Simulation summary

ωB97M-V/SMD//B3LYP-D4 predicts that the intermediate in the aqueous cleavage of the Si-H bond of Si(OSiH3)2(SiH3)-H (a cluster model of silicon's native oxide) by water (helped by H3PO4) (3 further explicit waters, etchant at 1 mol/L, associative path; at this point: adduct) has a Wiberg bond order between the central Si and the leaving H of 0.83, a central Si atomic charge (IAO) of 1.20 e and a leaving H atom charge (IAO) of -0.22 e.